Computed values

Within r2SCAN+rVV10, the SWSe/SeWS bilayer of Janus WSSe in the AbA BcB configuration (out-of-plane pressure of 2 GPa, stacking labeled bottom to top, anions in uppercase) (remark: not checked against measurements) is found to have a zone-center VBM energy with the top-side vacuum level set to zero of -5.777 eV, a projected weight of the highest-energy valence band state on layer 1 from the bottom of 44 %, a projected weight of the highest-energy valence band state on layer 2 from the bottom of 56 %, an E_CBM(0.55 Γ→K) − E_vac (top side) of -4.269 eV, a contribution of layer 1 from the bottom to the conduction band minimum of 59 % and a contribution of layer 2 from the bottom to the conduction band minimum of 41 %.
an antiparallel bilayer of GaSe-type InTe in AbbA CbbC stacking (stacking listed bottom to top, anions in uppercase) was studied in HSE06 on r2SCAN+rVV10 geometries (remark: not checked against measurements), where its E_VBM relative to the top-surface vacuum level, at k = Γ + 0.12(K − Γ) equals -5.465 eV, its projected weight of the highest-energy valence band state on layer 1 from the bottom equals 50 %, its projected weight of the highest-energy valence band state on layer 2 from the bottom equals 50 %, its conduction band edge at Γ with respect to the vacuum level above the slab equals -3.756 eV, its contribution of layer 1 from the bottom to the conduction band minimum equals 50 % and its contribution of layer 2 from the bottom to the conduction band minimum equals 50 %.
a bilayer of WSiGeN4 (N-Si-N-W-N-Ge-N from the bottom) on WSiGeN4 (N-Ge-N-W-N-Si-N from the bottom) in AbBcBbA BcCaCcB stacking (stacking listed bottom to top, anions in uppercase) was studied in LDA (remark: not checked against measurements), where its E_VBM − E_vac (top side) equals -5.502 eV and its E_CBM − E_vac (top side) equals -4.032 eV.
Within rev-vdW-DF2 with spin-orbit coupling, a bilayer of MoSiGeN4 (N-Ge-N-Mo-N-Si-N from the bottom) on MoSiGeN4 (N-Si-N-Mo-N-Ge-N from the bottom) in AbBcBbA CbBaBbC stacking (stacking listed bottom to top, anions in uppercase) (remark: not checked against measurements) is found to have a zone-center VBM energy with the top-side vacuum level set to zero of -5.313 eV, a projected weight of the highest-energy valence band state on layer 1 from the bottom of 50 %, a projected weight of the highest-energy valence band state on layer 2 from the bottom of 50 %, an EC(K) − E_vac,top of -4.065 eV, a contribution of layer 1 from the bottom to the conduction band minimum of 50 % and a contribution of layer 2 from the bottom to the conduction band minimum of 50 %.
an AbbA-BccB-CaaC-BccB-stacked 4-layer GaS (stacking listed bottom to top, anions in uppercase) was studied in rev-vdW-DF2 with spin-orbit coupling (remark: not checked against measurements), where its E_VBM relative to the top-surface vacuum level, at k = Γ + 0.10(K − Γ) equals -5.904 eV, its projected weight of the highest-energy valence band state on layer 1 from the bottom equals 13 %, its projected weight of the highest-energy valence band state on layer 2 from the bottom equals 36 %, its projected weight of the highest-energy valence band state on layer 3 from the bottom equals 38 %, its projected weight of the highest-energy valence band state on layer 4 from the bottom equals 14 % and its conduction band edge at Γ with respect to the vacuum level above the slab equals -4.173 eV.
Within LDA, a bilayer of boron phosphide on MoSSe (S-Mo-Se from the bottom) in AbA Ba stacking (site order bottom to top, uppercase = anion, coherently strained layers) (remark: not checked against measurements) is found to have an E_VBM − E_vac (top side) of -5.351 eV and an E_CBM − E_vac (top side) of -4.511 eV.
Within HSE06 on r2SCAN+rVV10 geometries, a bilayer of α-In2Se3-type Al2Te3 (fourfold side down) on α-In2Se3-type Al2Te3 (fourfold side up) in AcBbA BaAcB stacking (stacking listed bottom to top, anions in uppercase) (remark: not checked against measurements) is found to have a valence band maximum at 0.30 of the way from Γ to M relative to the upper vacuum level of -6.034 eV, a projected weight of the highest-energy valence band state on layer 1 from the bottom of 50 %, a projected weight of the highest-energy valence band state on layer 2 from the bottom of 50 %, a conduction-band minimum E_CBM at fractional position 0.91 along Γ→M, with the vacuum level above set to zero of -4.696 eV, a contribution of layer 1 from the bottom to the conduction band minimum of 50 % and a contribution of layer 2 from the bottom to the conduction band minimum of 50 %.
NbOI2-structured monolayer TiOBr2 (structure relaxed starting from a polar configuration) was studied in r2SCAN+rVV10 (remark: not checked against measurements), where its zone-center VBM energy with the top-side vacuum level set to zero equals -7.041 eV and its conduction band edge at Γ with respect to the vacuum level above the slab equals -5.405 eV.
a bilayer of boron phosphide on WSSe (S-W-Se from the bottom) in AbA Ca stacking (sites lettered from the bottom, anions in capitals, strained to a common lattice) was studied in rev-vdW-DF2 with spin-orbit coupling (remark: not checked against measurements), where its E_VBM(K) − E_vac (top side) equals -4.886 eV, its projected weight of the highest-energy valence band state on layer 1 from the bottom equals 92 %, its projected weight of the highest-energy valence band state on layer 2 from the bottom equals 8 %, its EC(K) − E_vac,top equals -4.385 eV, its contribution of layer 1 from the bottom to the conduction band minimum equals 5 % and its contribution of layer 2 from the bottom to the conduction band minimum equals 95 %.
Within optB86b-vdW, the bilayer of one H-WTe2 layer on one polar α-In2Se3-type Ga2S3 layer (1×1 on 1×1 cells, the polar layer strained to fit, the polar layer's dipole towards H-WTe2, which lies on its fourfold side) (remark: not checked against measurements) is found to have an E_VBM − E_vac (top side) of -4.873 eV and an E_CBM − E_vac (top side) of -3.720 eV.
a bilayer of BiTeI (Te-Bi-I from the bottom) in AbC BaC stacking (stacking listed bottom to top, anions in uppercase) was studied in HSE06 on r2SCAN+rVV10 geometries (remark: not checked against measurements), where its E_VBM relative to the top-surface vacuum level, at k = Γ + 0.24(K − Γ) equals -6.372 eV, its projected weight of the highest-energy valence band state on layer 1 from the bottom equals 7 %, its projected weight of the highest-energy valence band state on layer 2 from the bottom equals 93 %, its conduction band edge at Γ with respect to the vacuum level above the slab equals -4.717 eV, its contribution of layer 1 from the bottom to the conduction band minimum equals 91 % and its contribution of layer 2 from the bottom to the conduction band minimum equals 9 %.
a bilayer of BiTeCl (Te-Bi-Cl from the bottom) in AbC BcA stacking (stacking listed bottom to top, anions in uppercase) was studied in HSE06 on r2SCAN+rVV10 geometries (remark: not checked against measurements), where its E_VBM relative to the top-surface vacuum level, at k = Γ + 0.24(K − Γ) equals -7.373 eV, its projected weight of the highest-energy valence band state on layer 1 from the bottom equals 4 %, its projected weight of the highest-energy valence band state on layer 2 from the bottom equals 96 %, its conduction band edge at Γ with respect to the vacuum level above the slab equals -5.860 eV, its contribution of layer 1 from the bottom to the conduction band minimum equals 95 % and its contribution of layer 2 from the bottom to the conduction band minimum equals 5 %.